Simulation summary

With DFT (r2SCAN), we obtain for Sr2Ir5Ga4 (Fmmm) an average partial charge on strontium by Bader partitioning of 1.44 e, an average partial charge on iridium by Bader partitioning of -0.96 e and an average partial charge on gallium by Bader partitioning of 0.48 e.
Calculations on SnP3 (R-3m, rhombohedral) with DFT (r2SCAN) yield an average partial charge on tin by Bader partitioning of 0.89 e and an average partial charge on phosphorus by Bader partitioning of -0.30 e.
With DFT (r2SCAN), we obtain for La5NiAg4 (P4/mmm) an average partial charge on lanthanum by Bader partitioning of 1.27 e, an average partial charge on nickel by Bader partitioning of -1.34 e and an average partial charge on silver by Bader partitioning of -1.25 e.
With DFT (r2SCAN), we obtain for Ba3Pd2Zn9 (Immm, orthorhombic) an average partial charge on barium by Bader partitioning of 1.18 e, an average partial charge on palladium by Bader partitioning of -0.71 e and an average partial charge on zinc by Bader partitioning of -0.24 e.
With DFT (r2SCAN), we obtain for Mn4NiAl5 (P4/mmm, tetragonal) an average partial charge on manganese by Bader partitioning of -0.52 e, an average partial charge on nickel by Bader partitioning of -2.01 e and an average partial charge on aluminum by Bader partitioning of 0.82 e.
With DFT (r2SCAN), we obtain for Co2SiP (P21/c) an average partial charge on cobalt by Bader partitioning of -0.16 e, an average partial charge on silicon by Bader partitioning of 0.60 e and an average partial charge on phosphorus by Bader partitioning of -0.29 e.
Calculations on Rb2MnAlSe4 (Fddd, orthorhombic) with r2SCAN+rVV10 yield an average partial charge on rubidium by Bader partitioning of 0.83 e, an average partial charge on manganese by Bader partitioning of 1.06 e, an average partial charge on aluminum by Bader partitioning of 2.23 e and an average partial charge on selenium by Bader partitioning of -1.24 e.
Calculations on Ba2Pu2O7 (Imma, orthorhombic) with r2SCAN+U yield an average partial charge on barium by Bader partitioning of 1.61 e, an average partial charge on plutonium by Bader partitioning of 2.62 e and an average partial charge on oxygen by Bader partitioning of -1.21 e.
Calculations on MgCo3MnO8 (C2) with r2SCAN+U yield an average partial charge on magnesium by Bader partitioning of 1.78 e, an average partial charge on cobalt by Bader partitioning of 1.54 e, an average partial charge on manganese by Bader partitioning of 2.01 e and an average partial charge on oxygen by Bader partitioning of -1.05 e.
Calculations on RbNiRhCl6 (P312, trigonal) with r2SCAN+U+rVV10 yield an average partial charge on rubidium by Bader partitioning of 0.89 e, an average partial charge on nickel by Bader partitioning of 1.17 e, an average partial charge on rhodium by Bader partitioning of 1.03 e and an average partial charge on chlorine by Bader partitioning of -0.52 e.
With DFT (r2SCAN), we obtain for MgHf4Zr5 (P4/mmm) an average partial charge on magnesium by Bader partitioning of 0.96 e, an average partial charge on hafnium by Bader partitioning of -0.24 e and an average partial charge on zirconium by Bader partitioning of 0.00 e.
With DFT (r2SCAN), we obtain for SrCaAl2Si2 (P-3m1, trigonal) an average partial charge on strontium by Bader partitioning of 1.32 e, an average partial charge on calcium by Bader partitioning of 1.37 e, an average partial charge on aluminum by Bader partitioning of 1.20 e and an average partial charge on silicon by Bader partitioning of -2.54 e.